## SrLa<sub>8</sub>Zr<sub>7</sub>N<sub>16</sub> in No. 2, (31-2) slab
DFT-r2SCAN results
workfunction: 1.5 eV

## Hf<sub>6</sub>C<sub>2</sub>N<sub>5</sub> in No. 166, (0001) slab
DFT-r2SCAN results
workfunction: 6.8 eV

## Ti<sub>2</sub>BeGe<sub>3</sub>Te in No. 129, (001) slab
DFT-r2SCAN results
workfunction: 4.9 eV

## V2P in Pnma, (101) surface
DFT-r2SCAN results
workfunction: 4.2 eV

## LiTa<sub>3</sub>C<sub>2</sub>S<sub>2</sub> in No. 166, (0001) slab
DFT-r2SCAN results
workfunction: 1.5 eV

## terbium iridium boride (TbIr3B2) in P6/mmm, (20-21) slab
DFT-r2SCAN results
workfunction: 4.3 eV

## CuMgZnTe<sub>3</sub> in No. 2, (010) slab
r²SCAN+rVV10 results
workfunction: 5.7 eV

## Nb<sub>9</sub>O in No. 229, (211) slab
DFT-r2SCAN results
workfunction: 3.8 eV